Simulation summary

r2SCAN+rVV10 run on PbPtCl6 (space group No. 166) finished: volume = 27 Å³ per atom
DFT-PBE run on NaB2F7 (space group No. 5), spin polarisation off finished: E_form = -2.9 eV atom⁻¹
DFT (r2SCAN) run on YFe4Al8 (space group No. 139) finished: maximum magnetic moment on an individual atom = 2.01 μB, magnetisation μ0M = 0.43 T, absolute spin polarisation at the Fermi level = 45 %, energy of the lowest non-ferromagnetic order relative to the ferromagnetic state = 5 meV per magnetic atom
r2SCAN+U run on MnCl2 (space group I-42d) finished: magnetization M = 0.0 Bohr magnetons per atom
hybrid DFT (HSE06) run on Tl3ZnBr5 (space group No. 140) finished: calculated energy band gap = 3.7 eV
DFT-PBE run on TiVRhAl (space group No. 216) finished: calculated energy band gap = 0.0 eV
DFT (r2SCAN) run on Ba2FeMoO6 (space group No. 186) finished: density ρ = 6.34 g/cm³, cohesive energy Ec = 5.68 eV atom⁻¹
r2SCAN+U run on CoCrVO5 (space group C2/c) finished: maximal altermagnetic spin-splitting energy = 0.37 eV, average altermagnetic spin splitting = 0.063 eV, altermagnetic (AM) stabilisation energy ΔE = min(E_non-AM) − min(EAM) = 9.3 meV per magnetic atom
DFT (r2SCAN) run on LaThAl2 (space group No. 119) (remark: the magnetic order is undecided) finished: magnetization M = 0.0 Bohr magnetons per atom
DFT (r2SCAN) run on orthorhombic ZnSiN2 finished: incompressibility = 214 GPa
DFT (r2SCAN) run on ThTaO3(BO3) (space group No. 63) finished: E_form = -3.2 eV atom⁻¹
DFT (r2SCAN) run on CrTe2 (space group No. 227) finished: density ρ = 6.21 g/cm³, formation energy ΔEcp relative to the most competing phases = 39 meV/atom, cohesive energy Ec = 3.02 eV atom⁻¹, density of states at the Fermi level = 0.43 per eV per atom